Calculated properties

vdW-DF-C09 gives a neutral Mo-on-Pd antisite in MoPd12 (Im-3) (26-atom cell) an electronic density of states near the Fermi level (within about 0.4 eV) of 1.021 states/eV per atom. LDA gives the (010) surface of VCoNi2Si5 (Imm2) (3.8 Å film) an E_vac − E_CBM of 4.7 eV. HISS gives the tetragonal Mn2Ga5 (100) surface (P4/mbm, no. 127) (8.7 Å thick film) a theoretical E_gap of 0.0 eV. LDA predicts that FePd3Cu (Cmcm) (remark: doubtful: it includes the strain energy of another functional's geometry) has an E_form of 0.0 eV/atom. HISS predicts that the (100) surface of BaIn2Te4 (I422) (4.2 Å film) has a theoretical E_gap of 2.7 eV. In experiments on MoC0.5 (alloy, β, hexagonal, P63/mmc), the band gap is 0 eV (a metal, no gap). GGA-PBEsol predicts that rhombohedral Mo2C (R-3m, no. 166) has a theoretical E_gap of 0.0 eV. PBEsol+SOC gives the tetragonal ScCr2Ga4 (101) surface (I4/mmm, no. 139) (3.9 Å thick film) a magnetization M of 0.0 μ_B/atom. PET-OMAD-S+D3(BJ) (machine-learned potential) gives monoclinic Li2HgSnS3Te (Cm, no. 8) a mean atomic volume of 23 Å3/atom. r²SCAN predicts that the rhombohedral IrRh2Pt (11-20) surface (R-3m, no. 166) (8.1 Å thick film) has a vacuum work function of 4.9 eV. r²SCAN predicts that monoclinic ordered Sc4SnSe1.5S1.5 (C2/m, no. 12) has an E_form of -1.6 eV/atom. MS1 gives neutral S(i) in monoclinic NaAuS2O8 (P21/c, no. 14) (supercell size: 48 atoms) a theoretical largest eigenvalue gap in the neighborhood of the Fermi level of 2.411 eV and a theoretical electronic gap between occupied and empty levels of 1.278 eV. r²SCAN predicts that Pt3Ni2Al (Cmmm) has a magnetization M of 0.4 μ_B/atom. r²SCAN+D4 gives GaAl2B2As5 (R3m) a mean atomic volume of 19 Å3/atom. PET-OMAD-S (machine-learned potential) predicts that monoclinic Ba3Zn2SnPb3 (Cm, no. 8) has an E_form of -0.5 eV/atom. Experiment gives undoped PtS (tetragonal, B17, P42/mmc) an optical gap of 0.8 eV (polycrystal). r²SCAN gives Pd(Pt) in cooperite (PtS) (1 out of 16) a theoretical largest eigenvalue gap in the neighborhood of the Fermi level of 0.685 eV and a theoretical electronic gap between occupied and empty levels of 0.685 eV. N12 gives S(O) (next to 2 Al and 1 Pt) in tetragonal PtAlO4 (I41md, no. 109) (1 out of 16) (remark: doubtful: it includes the strain energy of another functional's geometry) a substitutional energy of 3.3 eV. HSE06 predicts that the monoclinic SrZn2F6 (010) surface (C2/m, no. 12) (6.0 Å thick film) has a theoretical minimum direct band gap of 6.814 eV. vdW-DF-C09 gives the (100) surface of TaAsTe (Immm) (5.4 Å film) an electronic density of states near the Fermi level (within about 0.2 eV) of 0.556 states/eV per atom. HSE06 gives Pb(Mg) in tetragonal MgPt2 (I41/amd, no. 141) (1 out of 8) an electronic density of states near the Fermi level (within about 0.4 eV) of 0.303 states/eV per atom. GGA-PBEsol gives Mo(Mn) (site 1 of 2) in tetragonal Mn3Ni (I4/mmm, no. 139) (1 out of 24) (remark: doubtful) a lattice parameter along the a axis of 3.524 Å, a unit-cell parameter c of 6.896 Å, an average bond length at the dopant site (12 nearest neighbors) of 2.528 Å and a relative change in mean atomic volume of 1.643 %. GGA-PBEsol predicts that neutral V(Al) in tetragonal AlBN2 (P-4m2, no. 115) (supercell size: 32 atoms) (remark: doubtful) has a total spin magnetic moment of the cell of 0.188 Bohr magnetons and a maximum spin magnetic moment on a single atom of 0.042 Bohr magnetons. r²SCAN gives Hg(In) (16-fold site) in rhombohedral In6Al7 (R-3m, no. 166) (1 out of 24) (remark: doubtful) an electronic density of states near the Fermi level (within about 0.4 eV) of 0.382 states/eV per atom. HSE06 predicts that the (110) surface of Heusler NbCo2Al (Fm-3m) (8.3 Å film) (remark: doubtful) has a vacuum work function of 4.5 eV. HSE06 predicts that Ge(Si) (9-fold site) in hexagonal BaRh6Si4 (P-6m2, no. 187) (1 out of 12) has an electronic density of states near the Fermi level (within about 0.4 eV) of 0.253 states/eV per atom.